Y8CoGa2 [C2/m]
functional: r2SCAN meta-GGA
nearest neighbours (Y–Co): 2.89 Å
nearest neighbours (Y–Ga): 2.96 Å

W$_{3}$As$_{4}$ [C2/m, No. 12]
functional: r2SCAN meta-GGA
nearest neighbours (W–As): 2.51 Å

K$_{3}$In$_{2}$P$_{3}$ [Cmcm, No. 63]
functional: r2SCAN+rVV10
nearest neighbours (In–P): 2.54 Å
nearest neighbours (K–P): 3.20 Å

BaCdSbH [P4/nmm, No. 129]
functional: r2SCAN+rVV10
nearest neighbours (Ba–H): 2.66 Å
nearest neighbours (Cd–Sb): 2.94 Å

YOF [Pnma, No. 62]
functional: r2SCAN meta-GGA
nearest neighbours (Y–O): 2.23 Å
nearest neighbours (Y–F): 2.34 Å

LaNiRhZn [R3m, No. 160]
functional: r2SCAN meta-GGA
nearest neighbours (Ni–Zn): 2.51 Å
nearest neighbours (Rh–Zn): 2.53 Å
nearest neighbours (La–Ni): 2.71 Å

K3ZrIr2O9 [P63/mmc]
functional: r2SCAN meta-GGA
nearest neighbours (Ir–O): 1.91 Å
nearest neighbours (Zr–O): 2.08 Å
nearest neighbours (K–O): 2.84 Å

Sc$_{5}$NS$_{4}$ [I4/m, No. 87]
functional: r2SCAN meta-GGA
nearest neighbours (Sc–N): 2.23 Å
nearest neighbours (Sc–S): 2.55 Å

Sr$_{24}$Ta$_{8}$O$_{43}$ [P1, No. 1]
functional: r2SCAN meta-GGA
nearest neighbours (Ta–O): 1.88 Å
nearest neighbours (Sr–O): 2.36 Å

YRh2Al [Fm-3m]
functional: r2SCAN meta-GGA
nearest neighbours (Rh–Al): 2.78 Å
nearest neighbours (Y–Rh): 2.78 Å

MnCO3 [P2/c]
functional: r2SCAN+U
nearest neighbours (C–O): 1.28 Å
nearest neighbours (Mn–O): 2.16 Å

Na$_{2}$LiHoCl$_{6}$ [R3, No. 146]
functional: r2SCAN+rVV10
nearest neighbours (Li–Cl): 2.52 Å
nearest neighbours (Ho–Cl): 2.60 Å
nearest neighbours (Na–Cl): 2.72 Å

Sc$_{8}$PTe$_{4}$S$_{3}$ [R$\bar{3}$m, No. 166]
functional: r2SCAN meta-GGA
nearest neighbours (Sc–P): 2.58 Å
nearest neighbours (Sc–S): 2.60 Å
nearest neighbours (Sc–Te): 2.98 Å

C$_{6}$H$_{8}$Cl$_{2}$F$_{3}$N$_{3}$ [Cmcm, No. 63]
functional: r2SCAN+rVV10
nearest neighbours (H–N): 1.02 Å
nearest neighbours (C–F): 1.33 Å
nearest neighbours (C–N): 1.35 Å
nearest neighbours (H–Cl): 2.13 Å

HgMnSbI6 [P312]
functional: r2SCAN+U+rVV10
nearest neighbours (Mn–I): 2.91 Å
nearest neighbours (Sb–I): 3.02 Å
nearest neighbours (Hg–I): 3.21 Å

Ba$_{8}$NiAu$_{3}$ [C222, No. 21]
functional: r2SCAN meta-GGA
nearest neighbours (Ba–Ni): 3.09 Å
nearest neighbours (Ba–Au): 3.26 Å

Ti$_{2}$Rh$_{9}$Sn [P4/mmm, No. 123]
functional: r2SCAN meta-GGA
nearest neighbours (Ti–Rh): 2.65 Å
nearest neighbours (Rh–Rh): 2.69 Å
nearest neighbours (Rh–Sn): 2.73 Å

ScMn$_{12}$ [I$\bar{4}$m2, No. 119]
functional: r2SCAN meta-GGA
nearest neighbours (Mn–Mn): 2.49 Å
nearest neighbours (Sc–Mn): 3.05 Å

Zr$_{3}$NiPt$_{2}$Zn$_{3}$ [P$\bar{6}$2m, No. 189]
functional: r2SCAN meta-GGA
nearest neighbours (Ni–Zn): 2.48 Å
nearest neighbours (Pt–Zn): 2.70 Å
nearest neighbours (Zr–Pt): 2.78 Å

YAu$_{3}$Ga$_{2}$ [C2/m, No. 12]
functional: r2SCAN meta-GGA
nearest neighbours (Au–Ga): 2.55 Å
nearest neighbours (Y–Au): 3.06 Å

TaNb$_{2}$Se$_{4}$ [C2/m, No. 12]
functional: r2SCAN meta-GGA
nearest neighbours (Nb–Se): 2.57 Å
nearest neighbours (Ta–Se): 2.59 Å

BiPdIn$_{2}$S$_{6}$ [P2$_{1}$/m, No. 11]
functional: r2SCAN+rVV10
nearest neighbours (Pd–S): 2.30 Å
nearest neighbours (In–S): 2.55 Å
nearest neighbours (Bi–S): 2.64 Å

Cs$_{3}$Rb$_{3}$ZnCoO$_{5}$ [Cm, No. 8]
functional: r2SCAN+U
nearest neighbours (Co–O): 1.83 Å
nearest neighbours (Zn–O): 1.88 Å
nearest neighbours (Cs–O): 2.80 Å
nearest neighbours (Rb–O): 2.85 Å

Rb2UI4Br2 [C2/m]
functional: r2SCAN+U
nearest neighbours (U–Br): 2.74 Å
nearest neighbours (U–I): 3.04 Å
nearest neighbours (Rb–Br): 3.56 Å